ZrPtSe2Te2 in #164, neutral missing Te atom (VTe), 24-atom cell; mBEEF; average DOS within approximately ±0.4 eV of the Fermi level 0.356 states/eV per atom
Ga4N3P in #160, neutral missing Ga atom (VGa) (site 2 of 4), 32-atom cell; HSE06; average DOS within approximately ±0.4 eV of the Fermi level 0.175 states/eV per atom
TaTi3C4 in #65, neutral missing Ta atom (VTa), 48-atom cell; MS-PBEl; average DOS within approximately ±0.4 eV of the Fermi level 0.214 states/eV per atom
Y3ZrO in #166, Ti-on-Zr substitution (TiZr), 1 in 7; HSE06; average DOS within approximately ±0.4 eV of the Fermi level 0.672 states/eV per atom; spin polarisation in the vicinity of the Fermi level -21.74 %; net spin magnetization integrated over the cell 13.67 Bohr magnetons; largest single-site spin moment (m_max) 2.338 Bohr magnetons
Sn3Si4C3 in P1; PBEsol; average DOS within approximately ±0.4 eV of the Fermi level 0.217 states/eV per atom
TaPt in #129; TM; average DOS within approximately ±0.4 eV of the Fermi level 0.490 states/eV per atom
Nb3TiC2Sn2 in #156; HSE06; average DOS within approximately ±0.4 eV of the Fermi level 0.390 states/eV per atom
Ti4WAl2C3 in #160, neutral missing Al atom (VAl) (next to 6 Al and 6 Ti), 40-atom cell; PBEsol; average DOS within approximately ±0.4 eV of the Fermi level 0.448 states/eV per atom
WMoRu4Ir2 in #38, neutral missing Ir atom (VIr), 32-atom cell; PBEsol; average DOS within approximately ±0.4 eV of the Fermi level 0.781 states/eV per atom
Co2AuSn4 in #166, Ni-on-Co substitution (NiCo), 1 in 8; HSE06; average DOS within approximately ±0.4 eV of the Fermi level 0.361 states/eV per atom
TiCo4Al5 in #123; r2SCAN+rVV10; average DOS within approximately ±0.4 eV of the Fermi level 0.466 states/eV per atom
TiPt8 in #139, Lu-on-Pt substitution (LuPt) (next to 10 Pt and 2 Ti), 1 in 24; HSE06; average DOS within approximately ±0.4 eV of the Fermi level 0.570 states/eV per atom
boron carbide (B13C2), Ga-on-B substitution (GaB) (next to 5 B and 1 C), 1 in 52; BEEF-vdW; average DOS within approximately ±0.4 eV of the Fermi level 0.180 states/eV per atom
TiNi2CuAl2 in #38, neutral B interstitial (B_{i}), 24-atom cell; HLE17; average DOS within approximately ±0.4 eV of the Fermi level 0.664 states/eV per atom
Ti6C3N2 in #12, O-on-C substitution (OC) (site 1 of 2), 1 in 9; PBEsol; average DOS within approximately ±0.4 eV of the Fermi level 0.340 states/eV per atom
TiCu2Al in Fm-3m, Au substituting for Al, 1 in 8; HSE06; average DOS within approximately ±0.4 eV of the Fermi level 0.278 states/eV per atom